Simulation summary

InGaZnO4 (IGZO) (P2/m, no. 10), Pt substituting for Ga (Pt_Ga), Ga and Zn ordered in rows, charge 0, spin 1/2, about Cs symmetry, nucleus: Pt with 5 O at 2.02 to 2.18 Å, part of the defect and with the most spin
functional: HSE06
remark: transition-metal guests' couplings missed their lab check; much of the isotropic part may be the PAW potential's error; the orbital term is left out, and may be large
smallest-magnitude principal value of the ¹⁹⁵Pt hyperfine tensor: 655 MHz
intermediate-magnitude principal value of the ¹⁹⁵Pt hyperfine tensor: 921 MHz
¹⁹⁵Pt principal hyperfine coupling constant (largest in magnitude): 1519 MHz
core-polarization part of the isotropic ¹⁹⁵Pt hyperfine coupling: -1045 MHz